ordered Cd0.25Hg0.25Zn0.5Se [Pm, monoclinic], neutral Zn vacancy defect (Vac_Zn) (site 2 of 2), 32-atom cell, from the pure elements by r2SCAN -> E_f 3.36 eV
Al2B4N5As [Cm, monoclinic], neutral N vacancy defect (Vac_N) (site 1 of 5), 24-atom cell, from the pure elements by PBEsol -> E_f 3.67 eV
MgPrNi4 [F-43m], neutral Mg-on-Ni antisite, 24-atom cell, from the pure elements by PBEsol -> E_f 1.10 eV
NbCo4Au [F-43m], neutral Nb-on-Au antisite, 24-atom cell, from the pure elements by SevenNet-l3i5 (machine-learned potential) -> E_f -0.64 eV
CdAgLaP2 [P3m1, trigonal], neutral P vacancy defect (Vac_P) (next to 3 Ag, 1 Cd and 3 La), 45-atom cell, from the pure elements by PBEsol -> E_f 2.51 eV
lithium hexafluoroplumbate (Li2PbF6) [R3, rhombohedral], neutral Li interstitial (Li_i), 36-atom cell, from the pure elements by r2SCAN+rVV10 (remark: doubtful: it includes the strain energy of another functional's geometry) -> E_f -3.96 eV
Ag2CuAl2 [Imm2], neutral Ag-on-Al antisite (next to 2 Ag, 6 Al and 4 Cu), 35-atom cell, from the pure elements by PET-OMAD-S (machine-learned potential) -> E_f 0.37 eV
Al3CrHf3Ge2 [P31m, trigonal], neutral Al vacancy defect (Vac_Al), 27-atom cell, from the pure elements by PBEsol -> E_f 2.13 eV
Hf2CN [R3m, rhombohedral], neutral Hf vacancy defect (Vac_Hf) (next to 3 C and 1 N), 28-atom cell, from the pure elements by OFR2 (remark: doubtful: it includes the strain energy of another functional's geometry) -> E_f 5.68 eV
SnFe2Mn [R-3m, rhombohedral], neutral Sn-on-Fe antisite defect (Sn_Fe), 32-atom cell, from the pure elements by PBEsol (remark: doubtful) -> E_f 2.67 eV
VAgK2S4 [C2/c, monoclinic], neutral K-on-Ag antisite defect (K_Ag), 32-atom cell, from the pure elements by r2SCAN -> E_f -1.17 eV
Cu2AgPd3 [P4/mmm, tetragonal], neutral Pd vacancy defect (Vac_Pd) (8-fold site), 24-atom cell, from the pure elements by PBEsol -> E_f 1.35 eV
CsMg4PAs2 [P4/mmm], neutral P interstitial, 32-atom cell, from the pure elements by HSE06 (remark: doubtful: it includes the strain energy of another functional's geometry) -> E_f 2.38 eV
Os4YLa [F-43m, cubic], neutral Y vacancy defect (Vac_Y), 48-atom cell, from the pure elements by MS-B86bl (remark: doubtful: it includes the strain energy of another functional's geometry) -> E_f 4.34 eV
CrCsTe2 [R3m, rhombohedral], neutral Cs vacancy defect (Vac_Cs), 28-atom cell, from the pure elements by r2SCAN -> E_f 1.74 eV
ordered Cd1.5Zn0.5SnO4 [Imm2, orthorhombic], neutral Cd-on-Sn antisite defect (Cd_Sn), 28-atom cell, from the pure elements by PBEsol -> E_f 4.55 eV
Rb2CaZn2Se4 [C2/m], neutral Zn interstitial, 36-atom cell, from the pure elements by HSE06 (remark: doubtful: it includes the strain energy of another functional's geometry) -> E_f 2.08 eV
Ni2Ir7Y3 [C2/m, monoclinic], neutral Y vacancy defect (Vac_Y) (20-fold site), 36-atom cell, from the pure elements by HSE06 (remark: doubtful: it includes the strain energy of another functional's geometry) -> E_f 5.94 eV
SnZnSc2N4 [Pm, monoclinic], neutral Sn vacancy defect (Vac_Sn), 32-atom cell, from the pure elements by LDA (remark: doubtful: it includes the strain energy of another functional's geometry) -> E_f 7.81 eV
SnCaN2 [R-3m, rhombohedral], neutral Sn vacancy defect (Vac_Sn), 28-atom cell, from the pure elements by r2SCAN+D3(BJ) (remark: doubtful: it includes the strain energy of another functional's geometry) -> E_f 7.59 eV
Ga7PAs4Sb2 [C2, monoclinic], neutral Sb vacancy defect (Vac_Sb) (site 1 of 2), 28-atom cell, from the pure elements by PET-OMat-S (machine-learned potential) -> E_f 2.11 eV
PdCa3Ba [I4mm, tetragonal], neutral Pd vacancy defect (Vac_Pd), 25-atom cell, from the pure elements by r2SCAN -> E_f 1.61 eV
AlW6Ta [P4/mmm, tetragonal], neutral Ta vacancy defect (Vac_Ta), 32-atom cell, from the pure elements by PBEsol -> E_f 4.02 eV
zirconium trialuminide (ZrAl3) [C2/m, monoclinic], neutral Zr-on-Al antisite defect (Zr_Al) (site 3 of 3), 32-atom cell, Al-rich by PET-MAD-S 1.6 (machine-learned potential) -> E_f 2.50 eV
CrTa3 [P4/mmm, tetragonal], neutral Ta-on-Cr antisite defect (Ta_Cr), 32-atom cell, Cr-rich by PBEsol -> E_f 0.32 eV
GeSi6C6Sn [Cm], neutral Si vacancy (site 5 of 6), 28-atom cell, from the pure elements by PBEsol -> E_f 0.78 eV
Hf3S2SeTe3, neutral Se vacancy defect (Vac_Se) in a sheet, 36-atom cell, from the pure elements by r2SCAN+D3(BJ) -> E_f 4.12 eV
Rh4NiZnIn2 [P4/mmm], neutral Rh vacancy, 32-atom cell, from the pure elements by MACE-MPA-0 (machine-learned potential) -> E_f 0.72 eV
Zn4CuAu2 [R-3m, rhombohedral], neutral Cu-on-Zn antisite defect (Cu_Zn) (13-fold site), 28-atom cell, from the pure elements by PET-MAD-S 1.6 (machine-learned potential) -> E_f 0.43 eV
Al3Y9N2 [P-3m1, trigonal], neutral N interstitial (N_i), 28-atom cell, from the pure elements by r2SCAN+SOC (remark: doubtful: it includes the strain energy of another functional's geometry) -> E_f -4.98 eV
ZnY2Sb4 [P-4m2, tetragonal], neutral Sb vacancy defect (Vac_Sb) (site 2 of 3), 28-atom cell, from the pure elements by SG4 (remark: doubtful: it includes the strain energy of another functional's geometry) -> E_f 1.39 eV
AlCu3La2 [P63/mmc, hexagonal], neutral Cu vacancy defect (Vac_Cu), 36-atom cell, from the pure elements by BEEF-vdW (remark: doubtful: it includes the strain energy of another functional's geometry) -> E_f 1.10 eV